Computed values

Calculations on a Co_Ni center (9-fold site) in a sheet of Ni2 Ta1 Te3 (1-in-12 replacement) with hybrid DFT (HSE06) (remark: doubtful: the result may have an error that comes from the set-up or the analysis) yield a workfunction of 4.83 eV.
With HSEsol, we obtain for the (1 0 1) surface of tetragonal Ba1 La4 in I4/mmm (thickness t = 11.0 Å) (remark: doubtful: it includes the strain energy of another functional's geometry) a surface formation energy of 0.73 J/m².
With MS-B86bl, we obtain for the (100) surface of Tl3In2I5 in C2/m (14.0 Å film) (remark: doubtful: the cells may differ in a second way, such as a distortion that only some of them made, so their differences needn't come from the stated change) an electron affinity of 3.00 eV.
With hybrid DFT (HSE06), we obtain for the (11-20) surface of LaNi2Ga in R-3m (12.4 Å film) a computed band gap of 0.00 eV.
With TM, we obtain for the (0 1 0) surface of monoclinic Ir1 P1 Sb1 in P21/c (thickness t = 12.3 Å) an electron affinity of 4.72 eV.
With SevenNet-l3i5 (machine-learned potential), we obtain for tetragonal Ba1 Fe2 Se4 in I4/m (remark: not the ground state) an atomic volume of 24.1 Å^3/atom.
With DFT (PBEsol), we obtain for the (1 0 0) surface of tetragonal Ta1 Zn8 in I4/mmm (thickness t = 4.1 Å) a surface formation energy of 1.27 J/m².
Calculations on the (0 0 1) surface of monoclinic Br4 Hg1 Tl2 in C2/m (thickness t = 14.8 Å) with DFT (PBEsol) yield an IP of 5.72 eV.